Computed values

Crystal & Symmetry & Method & Remark & m$_e$* [m0] \\
\hline
monoclinic Cd$_2$Zn$_2$SeTe$_3$ & Cm & hybrid DFT (HSE06) & - & 0.11 \\
rhombohedral Cs$_2$SnHgBr$_6$ & R$\bar{3}$ & vdW-DF & - & 0.24 \\
orthorhombic Zn$_4$Te$_3$Se & Amm2 & DFT (r2SCAN) & - & 0.15 \\
Cs3NbSe3Te & R3m & DFT (LDA) & - & 1.10 \\
monoclinic BeZn$_5$SSe$_5$ & Pm & DFT-PBEsol & - & 0.13 \\
BiSbTe3 & Pmn21 & r2SCAN+D4 & doubtful & 0.23 \\
orthorhombic Na$_3$Br$_2$Cl & Cmcm & DFT (LDA) & - & 0.32 \\
rhombohedral LaInSe$_2$ & R3m & DFT (r2SCAN) & - & 1.06 \\
cubic Ca$_2$YAuO$_6$ & Fm$\bar{3}$m & DFT (LDA) & doubtful & 0.45 \\
monoclinic MgCd$_2$BiClI$_2$ & Pm & hybrid DFT (HSE06) & - & 0.16 \\
Sr2InO3F & P4/nmm & HISS & - & 0.39 \\
tetragonal CsRb$_3$Na$_4$Se$_2$Te$_2$ & I4mm & DFT (r2SCAN) & - & 0.26 \\
monoclinic KClF$_2$ & C2/m & DFT-PBEsol & - & 1.41 \\
orthorhombic In$_2$Ga$_2$AlSb$_5$ & Imm2 & r2SCAN+D3(BJ)-ATM & - & 0.04 \\
monoclinic Rb$_4$Pd$_2$SeS$_3$ & Cm & DFT-PBEsol & doubtful & 0.71 \\
RbScIn2Cl6 & R3 & hybrid DFT (HSE06) & doubtful & 2.46 \\
Mg2Zn2SeTe3 & Cm & vdW-DF3-opt2 & - & 0.14 \\
K4PdPtH4 & Cmmm & DFT-PBEsol & - & 0.32 \\
In2Ga3AlP6 & Pmm2 & DFT-PBEsol & doubtful & 0.12 \\
monoclinic AgAsCO & P2$_1$/m & MS0 & - & 0.59 \\
trigonal InSiS$_3$ & P$\bar{3}$1m & r2SCAN+D4 & - & 0.23 \\
tetragonal BaGa$_2$Se$_4$ & I4/m & DFT (r2SCAN) & - & 0.71 \\
monoclinic AlVO$_4$ & C2/m & r2SCAN+D3(BJ) & doubtful & 2.98 \\
monoclinic K$_2$Li$_2$PbO$_4$ & C2/m & DFT (r2SCAN) & - & 0.48 \\